DFT results

[DFT (PBEsol)] Tl2MoCl6 (Fm-3m, no. 225): magnetization M = 0.2 μB/atom
[DFT (PBEsol)] AgCuF6 (P312), +1.2% shear strain between [11-20] and [1-100]: magnetization M = 0.0 μB/atom
[HISS] MnHfCl6 (R-3, no. 148): magnetization M = 0.6 μB/atom
[DFT (PBEsol)] FeCo4Mn (P6/mmm) (remark: doubtful): magnetization M = 0.7 μB/atom
[HSE06 hybrid DFT] NbRuMo4 (Cmm2): magnetization M = 0.2 μB/atom
[rVV10] MnTe2 (P-3m1, no. 164), on the lattice of VTe2: magnetization M = 0.9 μB/atom
[SCAN] CaMn2Bi2 (P-3m1, no. 164) (remark: not the ground state): magnetization M = 2.0 μB/atom
[r2SCAN+rVV10] VSn2S2Se4 (P3m1, no. 156): magnetization M = 0.1 μB/atom
[r2SCANh] CuAgCoBr4 (I-4): magnetization M = 0.4 μB/atom
[HSE06+D3] O (P4_2/mnm, no. 136), at 3 GPa: magnetization M = 1.0 μB/atom
[r2SCAN-L] RuTiAl (I4mm, no. 107): magnetization M = 0.3 μB/atom
[LAK] TiAg (Pmma, no. 51): magnetization M = 0.7 μB/atom
[mBEEF] B2 MnPd, +2% biaxial strain in the (110) plane, other dimensions held (remark: not the ground state): magnetization M = 2.3 μB/atom
[DFT (PBEsol)] NbAg2Cu (P4/mmm, no. 123): magnetization M = 0.3 μB/atom
[r2SCAN meta-GGA] AgCoPd2As2 (P-4m2, no. 115), on the lattice of RhCoPd2As2: magnetization M = 0.2 μB/atom
[r2SCAN+D3(BJ)] SmYO2Br2 (Imma, no. 74): magnetization M = 0.8 μB/atom